Simulation summary

Formula, Symmetry, Method, Result
CaNiSi2, P63/mmc, GGA-PBEsol, bulk modulus B 89 GPa
CrNi, P4/mmm, HISS, average volume per atom 10.5 Å^3/atom
Pt2AgZn, Pmm2, rSCAN, average DOS within approximately ±0.2 eV of the Fermi level 0.344 states/eV per atom; mean magnitude of the group velocity on the Fermi surface 7.487 10⁵ m/s
YRu2Ga2C, P4/mmm, GGA-PBEsol, average volume per atom 15.0 Å^3/atom